| Crystal | Method | Remark | ETS − EIS, with the reactants adsorbed separately as the initial state [eV] |
|---|---|---|---|
| reaction Ru(MeCp)2* + O* → Ru(MeCp)* + cyclo[C(CH3)(O)CHCHCHCH]* on Ru(0001) | r²SCAN+rVV10//rev-vdW-DF2 | the same calculation in rev-vdW-DF2 missed its lab check; only an estimate, as no saddle converged | 1.05 |